Within MS-B86bl, tetragonal Pt5Au (space group P4/mmm, tetragonal) is found to have a D(E) averaged from about 0.2 eV below to about 0.2 eV above EF of 1.391 states/eV per atom.

Within PBEsol, Cs6OSe2 (space group P-3m1) (at 0.5 GPa) is found to have a cell volume per atom of 36.0 Å^3/atom.